Relaxed structures from a DFT study of interstitial C near the interface of SiO2 on the polar faces of 4H-SiC (model 3)

They can include metastable forms and reference structures, such as a clean host or a free molecule. Learned potentials proposed many of the starting structures, and made any amorphous part.

A periodic cell (C92H8O62Si119, charge +2), relaxed in r2SCAN:
281
Lattice="11.0972 0 0 -0.4268 11.089 0 -0.2774 0.1456 26.3739" pbc="T T T"
C 1.186 5.394 0.423
C 2.001 2.187 0.529
C 10.075 3.022 0.498
C 8.046 0.805 0.641
Si 0.749 3.603 0.556
C 7.134 3.777 0.648
C 4.133 4.519 0.57
C 3.289 7.526 0.564
C 5.513 9.668 0.649
C 0.046 0.064 0.693
C 5.044 1.536 0.665
C 6.315 6.725 0.737
C 9.295 5.989 0.756
C 0.336 8.207 0.773
C 8.511 8.998 0.787
C 2.416 10.429 0.819
Si 9.789 1.274 1.202
Si 3.741 2.774 1.16
Si 2.884 5.78 1.181
Si 6.751 2.038 1.278
Si 8.845 4.266 1.254
Si 5.856 4.999 1.273
Si -0.11 6.488 1.293
Si 8.025 7.225 1.317
Si 5.021 7.966 1.273
Si 7.177 10.199 1.338
Si 4.196 10.896 1.251
Si 2.035 8.677 1.363
Si 10.222 9.464 1.38
Si 1.612 0.588 1.549
C 0.796 3.619 2.347
C 3.717 2.757 3.12
C 2.868 5.732 3.127
C 9.737 1.286 3.164
C 6.734 2.022 3.171
C 8.859 4.232 3.174
C 5.854 4.983 3.167
C -0.089 6.45 3.203
C 8.016 7.222 3.206
C 5.009 7.952 3.173
C 2.04 8.661 3.246
C 7.16 10.168 3.214
C 4.162 10.896 3.172
C 10.177 9.436 3.258
C 1.615 0.555 3.36
C 0.7 3.424 3.575
Si 6.297 0.299 3.834
Si 8.435 2.506 3.829
Si 5.458 3.253 3.799
Si 7.559 5.486 3.817
Si 4.593 6.235 3.808
Si 6.721 8.438 3.836
Si 3.346 1.042 3.875
Si 2.639 4.052 3.884
Si 10.426 4.859 3.938
Si 1.609 6.949 3.865
Si 9.718 7.713 3.858
Si 3.744 9.174 3.851
Si 0.772 9.875 3.926
Si 8.86 10.642 3.857
Si 0.259 1.604 4.022
C 6.296 0.291 5.724
C 8.436 2.507 5.723
C 5.437 3.25 5.698
C 2.466 4 5.739
C 7.573 5.47 5.712
C 4.577 6.215 5.704
C 9.721 7.692 5.747
C 6.719 8.424 5.725
C 3.738 9.171 5.741
C 8.862 10.644 5.748
C 3.321 1.04 5.758
C 0.307 1.747 5.841
C 10.555 4.748 5.779
C 1.606 6.947 5.75
C 0.761 9.899 5.798
Si 5.858 4.981 6.345
Si 1.622 0.527 6.441
Si 9.684 1.266 6.419
Si 6.717 2.013 6.351
Si 3.753 2.752 6.382
Si 0.748 3.501 6.411
Si 8.834 4.234 6.378
Si 2.888 5.739 6.391
Si -0.095 6.485 6.412
Si 8.004 7.199 6.365
Si 5.012 7.936 6.37
Si 2.043 8.67 6.411
Si 10.14 9.415 6.412
Si 7.148 10.142 6.371
Si 4.172 10.887 6.385
C 6.715 2.014 8.224
C 3.728 2.767 8.248
C 8.864 4.242 8.24
C 5.857 4.98 8.223
C 8.011 7.198 8.241
C 5.006 7.927 8.25
C 1.605 0.544 8.311
C 9.704 1.272 8.272
C 0.756 3.508 8.274
C 2.878 5.72 8.264
C -0.094 6.473 8.282
C 2.032 8.67 8.292
C 10.141 9.415 8.294
C 7.152 10.135 8.251
C 4.159 10.886 8.258
Si 7.145 3.747 8.845
Si 10.983 0.049 8.948
Si 7.996 0.774 8.879
Si 5.001 1.528 8.882
Si 2.038 2.275 8.936
Si 10.136 2.996 8.892
Si 4.151 4.485 8.897
Si 1.176 5.237 8.928
Si 9.292 5.977 8.893
Si 6.304 6.708 8.872
Si 3.304 7.437 8.932
Si 8.438 8.91 8.927
Si 5.441 9.651 8.891
Si 2.459 10.393 8.934
Si 0.327 8.196 8.959
C 7.993 0.764 10.74
C 7.153 3.75 10.699
C 6.312 6.71 10.744
C 10.976 0.059 10.846
C 4.987 1.53 10.757
C 2.039 2.285 10.831
C 10.142 2.989 10.759
C 4.14 4.485 10.78
C 1.17 5.238 10.815
C 9.311 5.979 10.768
C 3.293 7.429 10.832
C 8.449 8.901 10.833
C 5.436 9.644 10.768
C 2.451 10.4 10.816
C 0.331 8.207 10.868
Si 6.714 2.017 11.298
Si 8.872 4.243 11.323
Si 5.868 4.982 11.319
Si 9.658 1.288 11.443
Si 0.733 3.512 11.428
Si 8.016 7.155 11.449
Si 5.018 7.914 11.402
Si 7.147 10.132 11.4
Si 4.167 10.886 11.404
Si 1.6 0.554 11.454
Si 3.756 2.776 11.482
Si 2.867 5.698 11.488
Si -0.093 6.476 11.477
Si 2.044 8.693 11.507
Si 10.142 9.433 11.531
C 6.709 1.998 13.102
C 8.898 4.254 13.139
C 5.85 4.987 13.13
C 1.601 0.589 13.329
C 0.702 3.518 13.299
C 5.022 7.881 13.27
C 7.134 10.108 13.268
C 4.185 10.883 13.28
C 9.606 1.299 13.36
C 2.86 5.676 13.438
C -0.069 6.487 13.389
C 8.021 7.11 13.37
C 2.075 8.722 13.433
C 3.786 2.782 13.452
C 10.149 9.46 13.485
Si 6.317 0.332 13.784
Si 3.356 1.024 13.929
Si 0.233 1.795 13.856
Si 8.277 2.654 13.873
Si 5.642 3.301 13.903
Si 10.506 4.759 13.899
Si 7.53 5.266 13.894
Si 4.627 6.139 13.876
Si 6.733 8.352 13.858
Si 1.646 6.996 14.046
Si 9.709 7.683 14.029
Si 3.849 9.161 13.976
Si 8.771 10.66 14.012
Si 2.382 3.914 14.054
Si 0.802 9.993 14.082
C 7.157 3.73 15.119
O 6.439 0.553 15.396
O 3.42 0.846 15.548
O 0.085 1.867 15.465
O 10.197 4.824 15.523
O 4.848 5.936 15.483
H 9.695 7.649 15.511
O 6.693 8.25 15.481
O 4.218 9.145 15.603
O 8.449 10.674 15.641
O 2.043 3.636 15.682
O 1.773 7.196 15.676
O 1.014 10.244 15.722
H 7.163 3.725 16.204
Si 1.008 2.647 16.536
Si 5.538 8.745 16.509
Si 7.101 11.1 16.465
Si 2.399 0.168 16.607
Si 10.503 4.881 17.112
Si 4.701 6.041 17.084
Si 1.859 6.751 17.234
O 1.702 1.446 17.349
O 6.29 9.951 17.291
O 7.904 1.207 17.463
O -0.003 3.431 17.524
O 0.574 5.881 17.501
O 3.165 5.856 17.492
O 5.192 7.531 17.518
O 5.512 4.861 17.807
O 2.731 10.532 17.819
O 9.31 5.487 18.03
O 1.833 7.855 18.415
Si 7.604 1.668 18.959
O 7.039 3.178 19.022
Si 5.726 4.101 19.214
Si 9.627 6.27 19.442
O 10.509 7.648 19.424
Si 2.587 10.53 19.432
O 4.468 3.173 19.639
O 6.544 0.672 19.695
Si 0.91 8.221 19.708
O 9.005 1.612 19.776
O 1.162 9.829 19.842
O 3.839 9.613 19.925
O 8.184 6.676 20.025
O 3.077 0.932 20.081
O 5.983 5.214 20.358
O 10.426 5.172 20.355
O 5.884 7.872 20.511
Si 3.863 2.172 20.77
Si 6.773 6.554 20.785
Si 4.784 8.933 21.041
O 1.359 7.613 21.159
Si 6.294 0.592 21.304
Si 9.064 1.689 21.377
O 5.051 1.547 21.685
O 2.939 3.035 21.78
O 9.417 3.182 21.843
Si 10.361 4.488 21.811
O 5.585 10.154 21.771
O 10.154 0.663 21.989
O 7.63 1.208 21.995
O 2.803 5.693 22.103
O 3.822 8.123 22.056
Si 2.472 7.273 22.275
O 7.11 6.401 22.375
O 0.695 4.13 22.453
Si 2.296 4.246 22.612
O 9.661 5.556 22.788
O 8.675 9.639 23.214
Si 8.269 6.009 23.41
Si 9.49 11.026 23.395
O 2.014 7.598 23.85
O -0.142 10.866 24.073
O 2.689 4.202 24.219
O 8.684 7.284 24.305
Si 8.049 8.736 24.396
O 9.074 0.826 24.457
O 7.777 4.938 24.501
O 6.447 8.603 24.535
O 7.177 2.443 24.644
O 5.28 4.129 24.579
O 5.985 11.111 24.642
O 4.097 6.431 24.748
O 3.962 9.145 24.66
Si 3.178 7.762 25.008
Si 7.621 0.995 25.146
Si 3.926 4.845 25.061
Si 6.763 3.889 25.155
Si 5.393 9.688 25.159
Si 0.838 0.26 25.488
O 1.491 1.807 25.538
H 9.523 3.09 25.808
H 0.929 5.906 25.761
O 8.548 9.446 25.765
O 1.745 10.421 25.774
H 4.782 1.655 25.939
H 9.032 6.163 26.039
H 6.057 6.872 26.015
H 0.064 8.364 26.049

A periodic cell (C92H8O62Si119, charge -1, net moment 1 μB), relaxed in r2SCAN:
281
Lattice="11.0972 0 0 -0.4268 11.089 0 -0.2774 0.1456 26.3739" pbc="T T T"
C 7.958 0.754 0.418
C 10.188 3.146 0.351
C 0.062 0.048 0.612
C 7.15 3.749 0.644
C 4.129 4.502 0.603
C 3.275 7.494 0.58
C 5.511 9.658 0.628
Si 9.768 1.343 0.688
C 5.041 1.538 0.694
C 1.979 2.19 0.713
C 1.168 5.242 0.736
C 6.322 6.713 0.742
C 9.301 5.97 0.783
C 0.334 8.186 0.791
C 8.522 8.99 0.788
C 2.417 10.417 0.818
Si 3.727 2.754 1.232
Si 6.793 2.01 1.287
Si 0.713 3.494 1.254
Si 8.886 4.199 1.279
Si 5.871 4.976 1.288
Si 2.873 5.748 1.263
Si 8.043 7.21 1.331
Si 5.023 7.953 1.273
Si 7.197 10.215 1.295
Si 4.196 10.898 1.265
Si -0.105 6.464 1.364
Si 2.029 8.669 1.367
Si 10.228 9.478 1.379
Si 1.595 0.568 1.575
C 9.366 1.729 2.332
C 6.702 2.024 3.196
C 3.719 2.771 3.157
C 0.728 3.482 3.188
C 8.867 4.289 3.205
C 5.871 4.986 3.181
C 2.89 5.738 3.171
C -0.085 6.461 3.247
C 8.021 7.241 3.217
C 5.019 7.954 3.176
C 7.191 10.197 3.2
C 4.186 10.889 3.184
C 2.047 8.675 3.255
C 10.187 9.431 3.267
C 1.63 0.546 3.378
C 9.788 1.238 3.622
Si 6.318 0.318 3.838
Si 8.442 2.531 3.781
Si 5.437 3.257 3.809
Si 2.445 4.003 3.801
Si 10.56 4.735 3.85
Si 7.592 5.498 3.824
Si 4.596 6.222 3.813
Si 6.734 8.462 3.819
Si 3.751 9.179 3.845
Si 3.358 1.048 3.861
Si 1.616 6.952 3.861
Si 9.738 7.7 3.861
Si 0.772 9.899 3.934
Si 0.373 1.796 3.989
Si 8.891 10.612 3.95
C 6.313 0.306 5.743
C 5.435 3.272 5.717
C 2.459 4.012 5.72
C 7.576 5.498 5.73
C 4.59 6.229 5.718
C 6.723 8.445 5.728
C 3.745 9.183 5.748
C 3.337 1.05 5.761
C 8.402 2.563 5.767
C 10.575 4.74 5.757
C 1.615 6.961 5.759
C 9.728 7.701 5.764
C 0.764 9.914 5.818
C 8.868 10.621 5.828
C 0.365 1.803 5.852
Si 5.869 4.996 6.339
Si 1.629 0.56 6.425
Si 9.7 1.313 6.359
Si 6.726 2.047 6.353
Si 3.741 2.784 6.355
Si 0.767 3.53 6.403
Si 8.853 4.255 6.361
Si 2.891 5.73 6.362
Si -0.093 6.466 6.38
Si 8.01 7.215 6.356
Si 5.02 7.947 6.358
Si 2.046 8.68 6.402
Si 10.15 9.413 6.431
Si 7.155 10.154 6.387
Si 4.183 10.905 6.374
C 6.713 2.025 8.247
C 3.732 2.779 8.249
C 5.865 4.994 8.235
C 1.615 0.556 8.318
C 9.716 1.292 8.26
C 0.766 3.529 8.294
C 8.875 4.268 8.254
C 2.886 5.731 8.264
C -0.086 6.484 8.282
C 8.017 7.215 8.251
C 5.014 7.942 8.257
C 2.041 8.681 8.3
C 10.155 9.422 8.321
C 7.153 10.147 8.276
C 4.164 10.898 8.266
Si 7.158 3.761 8.835
Si 10.989 0.069 8.931
Si 8.009 0.794 8.864
Si 5.003 1.543 8.874
Si 2.043 2.291 8.923
Si 10.145 3.014 8.877
Si 4.156 4.496 8.883
Si 1.184 5.251 8.917
Si 9.302 5.991 8.884
Si 6.312 6.72 8.865
Si 3.312 7.444 8.917
Si 8.445 8.924 8.924
Si 5.444 9.665 8.889
Si 2.463 10.406 8.923
Si 0.336 8.201 8.95
C 8.001 0.778 10.743
C 7.159 3.763 10.706
C -0.115 0.073 10.849
C 4.99 1.541 10.764
C 2.044 2.296 10.836
C 10.147 3.002 10.763
C 4.145 4.496 10.785
C 1.176 5.252 10.822
C 9.318 5.995 10.776
C 6.318 6.723 10.751
C 3.3 7.44 10.835
C 8.454 8.913 10.842
C 5.439 9.657 10.778
C 2.455 10.41 10.821
C 0.339 8.216 10.876
Si 6.719 2.03 11.287
Si 8.878 4.256 11.313
Si 5.874 4.993 11.31
Si 1.605 0.566 11.443
Si 9.665 1.301 11.43
Si 0.738 3.524 11.416
Si 8.023 7.168 11.441
Si 5.023 7.926 11.394
Si 7.153 10.146 11.39
Si 4.169 10.898 11.397
Si 3.759 2.787 11.471
Si 2.872 5.71 11.477
Si -0.087 6.487 11.471
Si 2.051 8.703 11.497
Si 10.149 9.445 11.517
C 6.713 2.008 13.101
C 8.902 4.265 13.139
C 5.854 4.998 13.131
C 1.605 0.598 13.33
C 0.708 3.528 13.301
C 5.026 7.892 13.273
C 7.137 10.12 13.268
C 4.187 10.893 13.283
C 9.611 1.31 13.361
C 2.864 5.688 13.444
C -0.065 6.497 13.395
C 8.025 7.121 13.374
C 2.079 8.731 13.439
C 3.79 2.793 13.459
C 10.153 9.47 13.486
Si 6.319 0.343 13.773
Si 0.238 1.805 13.848
Si 3.359 1.034 13.924
Si 8.282 2.665 13.866
Si 5.646 3.311 13.898
Si 10.511 4.768 13.889
Si 7.535 5.277 13.889
Si 4.63 6.15 13.869
Si 6.738 8.363 13.851
Si 2.387 3.926 14.049
Si 1.648 7.006 14.042
Si 9.713 7.694 14.024
Si 3.852 9.172 13.97
Si 8.776 10.671 14.002
Si 0.803 10.003 14.072
C 7.162 3.74 15.118
O 6.431 0.553 15.393
O 0.093 1.872 15.463
O 10.206 4.827 15.523
O 4.846 5.951 15.484
H 9.699 7.662 15.509
O 6.698 8.261 15.48
O 3.418 0.852 15.55
O 4.218 9.152 15.608
O 8.452 10.681 15.639
O 2.048 3.649 15.688
O 1.768 7.204 15.683
O 1.003 10.252 15.722
H 7.169 3.733 16.203
Si 7.1 11.105 16.45
Si 1.013 2.655 16.529
Si 5.541 8.752 16.501
Si 2.39 0.174 16.598
Si 10.505 4.881 17.106
Si 4.7 6.053 17.079
Si 1.854 6.758 17.235
O 1.703 1.454 17.349
O 6.295 9.957 17.289
O 7.898 1.218 17.443
O -0.002 3.431 17.524
O 0.577 5.874 17.508
O 3.167 5.874 17.501
O 5.2 7.54 17.517
O 5.5 4.865 17.803
O 2.709 10.526 17.813
O 9.307 5.486 18.02
O 1.815 7.853 18.424
Si 7.591 1.668 18.941
O 7.028 3.179 19.004
Si 5.709 4.092 19.205
Si 9.616 6.25 19.446
O 10.494 7.633 19.431
Si 2.564 10.52 19.425
O 4.452 3.155 19.614
O 6.514 0.676 19.654
O 8.993 1.601 19.747
Si 0.895 8.209 19.724
O 1.138 9.822 19.839
O 3.815 9.599 19.906
O 8.164 6.649 20.011
O 3.048 0.926 20.064
O 10.42 5.144 20.336
O 5.963 5.195 20.354
O 5.862 7.844 20.482
Si 3.837 2.167 20.757
Si 6.756 6.535 20.788
Si 4.766 8.91 21.02
O 1.346 7.61 21.17
Si 6.272 0.58 21.268
Si 9.059 1.658 21.356
O 5.023 1.522 21.654
O 5.588 10.134 21.706
O 2.92 3.038 21.753
O 9.431 3.148 21.812
Si 10.354 4.468 21.805
O 10.126 0.604 21.934
O 7.602 1.213 21.936
O 3.805 8.109 22.029
O 2.784 5.684 22.082
Si 2.458 7.26 22.3
O 0.69 4.128 22.438
O 7.087 6.386 22.366
Si 2.293 4.241 22.631
O 9.62 5.543 22.736
O 8.804 9.574 23.219
Si 8.243 5.979 23.416
Si 9.512 11.024 23.392
O 1.996 7.584 23.852
O -0.11 11.054 24.053
O 2.697 4.18 24.208
O 8.942 0.78 24.332
O 8.667 7.25 24.289
Si 8.087 8.723 24.402
O 7.081 2.441 24.509
O 7.764 4.892 24.471
O 6.478 8.645 24.497
O 5.817 11.095 24.471
O 5.269 4.149 24.594
O 3.958 9.07 24.638
O 4.053 6.396 24.743
Si 7.458 0.97 24.995
Si 3.908 4.819 25.116
Si 3.15 7.721 25.051
Si 5.363 9.676 25.137
Si 6.749 3.858 25.166
Si 0.908 0.355 25.501
O 1.46 1.926 25.66
H 10.044 3.684 25.708
O 1.811 10.495 25.739
O 8.595 9.403 25.761
H 4.753 1.663 25.968
H 0.84 5.408 26.011
H 6.071 6.855 26.02
H 9.071 6.149 26.069
H 0.058 8.337 26.067

A periodic cell (C92H8O62Si119, charge -1, net moment 1 μB), relaxed in r2SCAN:
281
Lattice="11.0972 0 0 -0.4268 11.089 0 -0.2774 0.1456 26.3739" pbc="T T T"
C 7.953 0.793 0.419
C 0.114 0.009 0.494
C 10.15 3.075 0.536
C 7.137 3.764 0.627
C 4.123 4.504 0.596
C 3.278 7.495 0.574
C 5.527 9.668 0.629
Si 9.786 1.243 0.731
C 5.03 1.537 0.69
C 1.978 2.19 0.702
C 1.159 5.234 0.735
C 6.324 6.722 0.741
C 9.301 5.978 0.784
C 0.327 8.189 0.796
C 8.526 9.002 0.802
C 2.435 10.418 0.803
Si 3.72 2.756 1.229
Si 6.764 2.022 1.251
Si 0.725 3.49 1.283
Si 8.857 4.236 1.277
Si 5.86 4.989 1.278
Si 2.868 5.752 1.256
Si 8.041 7.228 1.336
Si 5.026 7.964 1.272
Si 7.22 10.243 1.331
Si 4.203 10.892 1.267
Si -0.102 6.471 1.366
Si 2.026 8.672 1.357
Si 10.228 9.511 1.399
Si 1.583 0.555 1.542
C 9.646 0.752 2.382
C 6.76 2.025 3.171
C 3.728 2.767 3.155
C 0.757 3.498 3.196
C 8.856 4.25 3.189
C 5.868 4.985 3.174
C 2.891 5.741 3.167
C -0.089 6.454 3.249
C 8.023 7.235 3.223
C 5.014 7.948 3.176
C 2.049 8.68 3.249
C 7.14 10.169 3.228
C 4.174 10.899 3.185
C 10.205 9.409 3.292
C 1.588 0.554 3.361
C 9.737 1.384 3.671
Si 6.316 0.305 3.841
Si 5.45 3.253 3.794
Si 2.462 4.012 3.805
Si 10.571 4.729 3.845
Si 7.587 5.494 3.814
Si 4.591 6.223 3.81
Si 6.722 8.451 3.834
Si 3.751 9.178 3.843
Si 8.885 10.663 3.83
Si 3.332 1.046 3.853
Si 8.412 2.579 3.935
Si 1.615 6.956 3.858
Si 9.743 7.7 3.875
Si 0.765 9.895 3.939
Si 0.361 1.835 3.997
C 6.312 0.301 5.746
C 5.443 3.258 5.708
C 2.464 4.008 5.723
C 7.583 5.482 5.724
C 4.592 6.22 5.717
C 6.719 8.426 5.738
C 3.746 9.176 5.748
C 3.332 1.043 5.755
C 8.409 2.55 5.816
C 10.576 4.731 5.755
C 1.616 6.956 5.758
C 9.726 7.685 5.772
C 0.764 9.91 5.822
C 8.861 10.594 5.801
C 0.369 1.802 5.86
Si 5.871 4.986 6.335
Si 1.627 0.552 6.427
Si 9.712 1.262 6.359
Si 6.715 2.029 6.373
Si 3.742 2.775 6.351
Si 0.771 3.523 6.409
Si 8.863 4.26 6.382
Si 2.893 5.726 6.363
Si -0.092 6.462 6.383
Si 8.011 7.205 6.36
Si 5.019 7.938 6.361
Si 2.044 8.677 6.402
Si 10.138 9.409 6.419
Si 7.167 10.141 6.378
Si 4.181 10.898 6.372
C 3.734 2.772 8.247
C 5.866 4.987 8.232
C 1.615 0.55 8.32
C 9.718 1.28 8.262
C 6.712 2.019 8.255
C 0.767 3.525 8.298
C 8.876 4.262 8.263
C 2.886 5.726 8.265
C -0.085 6.476 8.284
C 8.016 7.206 8.255
C 5.012 7.934 8.26
C 2.04 8.675 8.302
C 10.155 9.414 8.32
C 7.149 10.14 8.275
C 4.162 10.892 8.266
Si 7.157 3.756 8.842
Si 10.989 0.057 8.933
Si 8.01 0.782 8.866
Si 5 1.536 8.877
Si 2.043 2.284 8.924
Si 10.147 3.002 8.879
Si 4.155 4.489 8.882
Si 1.184 5.245 8.921
Si 9.304 5.988 8.891
Si 6.311 6.714 8.866
Si 3.31 7.439 8.92
Si 8.445 8.919 8.921
Si 5.444 9.659 8.888
Si 2.462 10.399 8.924
Si 0.335 8.196 8.95
C 8.001 0.771 10.745
C 7.159 3.758 10.709
C 4.989 1.535 10.766
C 2.045 2.29 10.837
C 10.147 2.995 10.765
C 4.145 4.49 10.785
C 1.176 5.246 10.826
C 9.319 5.989 10.78
C 6.317 6.716 10.752
C 3.299 7.434 10.838
C 8.454 8.906 10.843
C 5.438 9.65 10.779
C 2.454 10.404 10.822
C -0.115 0.066 10.852
C 0.338 8.21 10.878
Si 6.719 2.023 11.289
Si 8.879 4.25 11.316
Si 5.873 4.988 11.313
Si 1.605 0.56 11.444
Si 9.665 1.294 11.432
Si 0.738 3.518 11.417
Si 8.022 7.163 11.443
Si 5.022 7.92 11.396
Si 7.152 10.139 11.391
Si 4.167 10.891 11.398
Si 3.759 2.781 11.473
Si 2.872 5.704 11.479
Si -0.086 6.482 11.474
Si 2.05 8.697 11.499
Si 10.148 9.439 11.519
C 6.712 2.003 13.103
C 8.902 4.26 13.141
C 5.853 4.992 13.134
C 1.604 0.593 13.332
C 0.707 3.523 13.302
C 5.025 7.887 13.275
C 7.136 10.114 13.27
C 4.185 10.888 13.283
C 9.61 1.304 13.363
C 2.863 5.683 13.447
C -0.065 6.492 13.397
C 8.024 7.116 13.376
C 2.078 8.726 13.44
C 3.789 2.788 13.46
C 10.151 9.464 13.489
Si 6.318 0.337 13.773
Si 0.237 1.799 13.849
Si 3.358 1.03 13.925
Si 8.281 2.659 13.868
Si 5.645 3.306 13.899
Si 10.511 4.763 13.891
Si 7.534 5.271 13.891
Si 4.63 6.146 13.871
Si 6.737 8.358 13.853
Si 1.647 7.001 14.044
Si 9.712 7.688 14.027
Si 3.85 9.167 13.971
Si 8.774 10.666 14.004
Si 2.386 3.921 14.05
Si 0.802 9.998 14.073
C 7.161 3.734 15.12
O 6.426 0.547 15.393
O 0.09 1.869 15.465
O 10.208 4.823 15.524
O 4.846 5.948 15.487
H 9.698 7.655 15.511
O 6.697 8.258 15.482
O 3.417 0.85 15.551
O 4.216 9.15 15.608
O 8.449 10.68 15.642
O 2.047 3.645 15.69
O 1.766 7.2 15.685
O 1.003 10.248 15.723
H 7.168 3.728 16.205
Si 1.011 2.652 16.53
Si 5.539 8.752 16.503
Si 7.096 11.104 16.45
Si 2.39 0.172 16.598
Si 10.505 4.879 17.108
Si 4.698 6.054 17.081
Si 1.853 6.757 17.237
O 1.701 1.451 17.35
O 6.293 9.955 17.291
O 7.887 1.222 17.441
O -0.002 3.428 17.526
O 0.578 5.872 17.513
O 3.165 5.872 17.503
O 5.196 7.54 17.519
O 5.5 4.87 17.809
O 2.712 10.527 17.813
O 9.307 5.487 18.018
O 1.816 7.854 18.424
Si 7.582 1.671 18.94
O 7.024 3.184 19.007
Si 5.708 4.099 19.212
Si 9.615 6.257 19.441
O 10.494 7.639 19.427
Si 2.563 10.526 19.424
O 4.45 3.165 19.623
O 6.506 0.68 19.654
O 8.985 1.604 19.742
Si 0.895 8.215 19.722
O 1.135 9.828 19.833
O 3.812 9.605 19.909
O 8.162 6.659 20
O 3.046 0.932 20.061
O 10.415 5.154 20.338
O 5.966 5.202 20.361
O 5.862 7.854 20.471
Si 3.833 2.171 20.76
Si 6.758 6.548 20.783
Si 4.765 8.915 21.018
O 1.344 7.621 21.17
Si 6.267 0.583 21.27
Si 9.051 1.665 21.35
O 5.018 1.525 21.658
O 5.585 10.138 21.709
O 2.914 3.04 21.757
O 9.416 3.157 21.805
Si 10.345 4.472 21.804
O 10.124 0.615 21.92
O 7.598 1.216 21.936
O 3.809 8.104 22.023
O 2.773 5.686 22.075
Si 2.458 7.264 22.297
O 0.681 4.125 22.434
O 7.095 6.415 22.36
Si 2.282 4.245 22.627
O 9.617 5.543 22.743
O 8.831 9.595 23.233
Si 8.245 6.005 23.415
Si 9.543 11.045 23.386
O 2.006 7.591 23.85
O -0.051 11.089 23.986
O 2.684 4.192 24.205
O 8.977 0.802 24.337
O 8.687 7.27 24.289
Si 8.099 8.743 24.406
O 7.114 2.464 24.49
O 7.742 4.931 24.474
O 6.489 8.652 24.481
O 5.848 11.105 24.475
O 5.253 4.129 24.583
O 3.983 9.068 24.632
O 4.062 6.395 24.738
Si 7.484 0.992 24.99
Si 3.164 7.726 25.046
Si 6.741 3.871 25.147
Si 3.901 4.819 25.108
Si 5.383 9.684 25.139
Si 0.974 0.358 25.442
O 1.48 1.949 25.64
O 1.885 10.517 25.709
O 8.574 9.425 25.772
H 9.959 3.517 25.853
H 4.744 1.657 25.964
H 0.828 5.395 26.01
H 6.075 6.869 26.019
H 9.067 6.155 26.069
H 0.044 8.342 26.072
